Mg14ZnSb (P-6m2) by r2SCAN → real dielectric function ε_1(633 nm) -32, imaginary part of the dielectric constant at a wavelength of 633 nm 19
Zr5P2Se4 (No. 166) by r2SCAN+rVV10 → atomic volume 20.8 Å^3/atom